Relaxed structures from a DFT study of a free-standing (011) film of 6 cation layers cut from polar orthorhombic (Pca21) Hf0.5Zr0.5O2; polar axis c, Hf and Zr in alternate planes, 1×2 cell, with 1 × (O²⁻ added on the positive face and O²⁻ taken off on the negative face) per 75 Å² cell

They can include metastable forms, forms that only their symmetry keeps from distorting, and reference structures, such as a clean host or a free molecule. Many lattices were held, and may come from another functional. Learned potentials proposed many of the starting structures, and made any amorphous part.

A film (12 Hf, 48 O and 12 Zr atoms), relaxed in r2SCAN+rVV10:
72
Lattice="5.2481 0 0 0.0364 14.2837 0 0 0 24.4" pbc="T T F"
O 2.51 3.616 7.012
O 3.81 14.231 7.505
O 3.836 6.991 7.579
O 1.311 7.108 7.686
O 1.27 0.285 7.889
Zr 2.555 5.392 7.891
Hf 2.764 1.809 7.993
O 1.704 10.762 7.977
Zr 2.432 12.849 8.034
O 4.256 9.804 8.08
Hf 2.568 8.762 8.16
O 4.664 2.235 8.544
Zr 5.114 6.981 9.22
O 3.914 12.357 9.317
Zr 5.006 0.066 9.418
O 3.954 5.075 9.353
Hf 0.117 10.773 9.434
O 2.057 2.818 9.539
O 1.296 5.353 9.563
O 0.987 8.784 9.72
O 1.232 12.708 9.678
Hf 0.159 3.478 9.917
O 3.378 8.02 9.856
O 3.074 0.534 9.957
O 0.387 1.4 10.841
O 3.952 10.467 11.025
Hf 2.821 5.271 11.328
O 1.315 10.792 11.309
Hf 2.786 12.432 11.318
O 3.953 3.443 11.373
O 4.615 6.36 11.449
Zr 2.425 8.989 11.412
Zr 2.377 1.767 11.489
O 1.308 3.83 11.721
O 4.633 13.185 11.656
O 1.854 6.945 11.968
O 2.001 14.003 12.239
O 3.878 8.651 12.856
Zr 5.031 10.738 12.947
O 3.83 1.591 13.071
Zr 5.066 3.491 13.203
Hf 0.137 7.056 13.157
O 1.201 9.01 13.209
Hf 0.165 14.281 13.172
O 3.141 11.539 13.266
O 1.206 1.885 13.362
O 3.335 4.915 13.354
O 0.664 12.224 13.89
O 0.64 5.258 14.032
Hf 2.773 8.88 14.608
O 3.977 13.948 14.679
Hf 2.755 1.543 14.938
O 4.496 9.996 14.916
O 4.053 7.183 14.962
O 1.252 0.064 15.075
O 4.428 2.944 15.12
Zr 2.586 5.346 15.23
O 1.547 7.311 15.222
Zr 2.438 12.466 15.209
O 1.894 3.362 15.531
O 1.894 10.338 15.657
Zr 0.032 6.921 16.595
Hf 0.078 10.655 16.571
O 3.896 12.134 16.636
Zr 5.042 14.166 16.587
O 3.244 0.814 16.723
Hf 0.256 3.518 16.671
O 4.053 5.19 16.697
O 1.103 12.458 16.857
O 1.297 5.389 17.005
O 0.401 1.714 17.388
O 5.149 8.772 17.388

A film (12 Hf, 48 O and 12 Zr atoms), relaxed in r2SCAN+rVV10:
72
Lattice="5.2481 0 0 0.0364 14.2837 0 0 0 24.4" pbc="T T F"
O 2.484 3.584 7.003
O 3.809 14.19 7.525
O 3.815 6.997 7.564
O 1.303 7.112 7.663
O 1.264 0.249 7.909
Zr 2.536 5.376 7.857
Hf 2.762 1.787 7.994
O 1.673 10.76 7.975
Hf 2.545 8.77 8.145
O 4.225 9.85 8.063
Zr 2.42 12.817 8.054
O 4.666 2.231 8.513
Zr 5.096 6.975 9.187
O 3.928 5.042 9.312
Zr 4.998 0.037 9.433
Hf 0.095 10.74 9.447
O 3.885 12.328 9.364
O 2.078 2.817 9.542
O 1.265 5.318 9.505
O 0.958 8.785 9.697
O 1.219 12.663 9.713
O 3.367 8.079 9.831
O 3.067 0.545 9.939
Hf 0.16 3.454 9.898
O 0.398 1.418 10.793
O 3.967 10.447 11.095
Hf 2.835 5.284 11.289
O 4.595 6.421 11.279
Hf 2.792 12.384 11.329
O 3.996 3.46 11.414
Zr 2.387 8.92 11.438
O 1.315 10.732 11.386
Zr 2.379 1.749 11.468
O 4.606 13.273 11.622
O 1.363 3.819 11.722
O 1.777 6.93 11.846
O 1.991 13.976 12.224
O 3.806 8.602 12.908
Zr 5.029 10.633 13.003
O 3.849 1.582 13.112
Hf 0.021 6.933 13.082
Zr 5.142 3.516 13.212
Hf 0.177 14.207 13.18
O 1.168 1.805 13.299
O 3.51 5.237 13.272
O 1.164 8.868 13.312
O 3.188 11.602 13.282
O 0.793 5.274 13.943
O 0.653 12.192 13.89
Hf 2.767 8.724 14.707
O 4.016 13.971 14.819
Hf 2.779 1.554 14.883
O 4.073 3.384 15.007
O 4.29 7.227 14.995
O 4.409 10.021 14.971
O 1.388 0.007 15.117
Zr 2.516 12.35 15.207
O 1.524 3.197 15.313
Zr 2.575 5.072 15.3
O 1.789 7.154 15.559
O 1.87 10.277 15.656
O 3.746 1.507 16.627
Hf 0.082 10.603 16.602
Zr 5.212 14.15 16.597
Hf 0.032 3.258 16.676
Zr 0.055 6.811 16.661
O 3.924 12.153 16.706
O 3.927 5.222 16.839
O 1.153 12.42 16.863
O 1.153 5.032 16.96
O 0.805 1.532 17.381
O 5.164 8.73 17.397
